triclinic S3 Sb8 Se9 (space group P$\bar{1}$) by r2SCAN+rVV10 → u$_{rms}$(Sb) along a at 298 K 0.123 angstrom, RMS atomic displacement (Sb, b axis, 298 K) 0.147 angstrom, rms vibrational amplitude of antimony in the c direction at 298 K 0.130 angstrom, u$_{rms}$(Se) along a at 298 K 0.115 angstrom, RMS atomic displacement (Se, b axis, 298 K) 0.119 angstrom, rms vibrational amplitude of selenium in the c direction at 298 K 0.124 angstrom
monoclinic As4 Ba2 Ga2 Sr1 (space group C2/m) by r2SCAN+rVV10 → vibrational Helmholtz energy A$_{vib}$ at 50 K 22 meV atom⁻¹, vibrational Helmholtz energy A$_{vib}$ at 100 K 17 meV atom⁻¹, vibrational Helmholtz energy A$_{vib}$ at 200 K -9 meV atom⁻¹, vibrational Helmholtz energy A$_{vib}$ at 298 K -45 meV atom⁻¹, vibrational Helmholtz energy A$_{vib}$ at 600 K -201 meV atom⁻¹, vibrational Helmholtz energy A$_{vib}$ at 1000 K -469 meV atom⁻¹
orthorhombic Ag2 S2 Sn1 Te1 (space group Imm2) by r2SCAN + spin-orbit coupling (remark: The undoped crystal's own electrons and holes change the coefficient by 10 μV/K or more up to 10¹⁹ per cm³ at 600 K and up to 10¹⁹ at 900 K, and the second set's often at heavier doping and lower temperature too. Those values, of which some even have their sign reversed, hang on the gap, and on giving electrons and holes the same relaxation time. r2SCAN usually makes a gap too narrow. HSE06 gives these bands a gap of 0.94 eV) → Seebeck coefficient S (undoped, DOS scattering, 300 K) -621 μV/K, Seebeck coefficient S (undoped, DOS scattering, 600 K) -300 μV/K, Seebeck coefficient S (undoped, DOS scattering, 900 K) -197 μV/K
rhombohedral Bi2 Fe1 In1 O6 (space group R3) by r2SCAN+U → vibrational Helmholtz energy A$_{vib}$ at 50 K 53 meV atom⁻¹, vibrational Helmholtz energy A$_{vib}$ at 100 K 50 meV atom⁻¹, vibrational Helmholtz energy A$_{vib}$ at 200 K 37 meV atom⁻¹, vibrational Helmholtz energy A$_{vib}$ at 298 K 16 meV atom⁻¹, vibrational Helmholtz energy A$_{vib}$ at 600 K -88 meV atom⁻¹, vibrational Helmholtz energy A$_{vib}$ at 1000 K -283 meV atom⁻¹
rhombohedral Al1 Bi1 Se2 (space group R$\bar{3}$m) by r2SCAN+rVV10 (remark: has imaginary modes; without LO-TO splitting) → highest phonon wavenumber at q = 0 (without LO–TO splitting) 366 cm^-1
orthorhombic O3 Te1 (space group Pnma) by r²SCAN → one-dimensional rms displacement of Te atoms at 0 K 0.026 angstrom, one-dimensional rms displacement of O atoms at 0 K 0.054 angstrom
tetragonal Hf2 Pt4 Sb4 Ti1 (space group I$\bar{4}$2m) by r²SCAN → elastic stiffness constant C$_{11}$ 185 GPa, elastic stiffness constant C$_{12}$ 103 GPa, elastic stiffness constant C$_{13}$ 100 GPa, elastic stiffness constant C$_{33}$ 189 GPa, elastic stiffness constant C$_{44}$ 59.9 GPa, elastic stiffness constant C$_{66}$ 66.6 GPa
Gd2GeO5 (space group C2/c) by r²SCAN → c$_v$ at 298 K 0.333 J/(g K)
tetragonal Ca1 N2 Sr1 Zn1 (space group I4mm) by HSE06 + spin-orbit coupling → thermopower S (undoped, a direction, 900 K) 176 μV/K, undoped thermopower at 900 K with ∇T along c -1069 μV/K
monoclinic As2Se3 (space group P21/c) by r2SCAN+rVV10 and r2SCAN → Fröhlich coupling constant α for electrons 0.535, conduction-band polaron binding energy 12 meV, m*$_{pol}$ (electron) 0.79 m_e, Fröhlich coupling constant α for holes 0.628, E$_b$ (hole polaron) 13 meV, polaron-renormalized hole effective mass 0.93 m_e
orthorhombic O2 Zr1 (space group Pca2$_1$) by r²SCAN → hole Fröhlich coupling constant 3.3, electron polaron coupling constant α 4.0
cubic Ba2 O6 Ti1 Zr1 (space group Fm$\bar{3}$m), hole-type charge carriers by HSE06 + spin-orbit coupling → S (300 K, doping 1e+18 cm⁻³) 736 μV/K, S (300 K, doping 1e+19 cm⁻³) 538 μV/K, S (300 K, doping 1e+20 cm⁻³) 342 μV/K, S (300 K, doping 1e+21 cm⁻³) 158 μV/K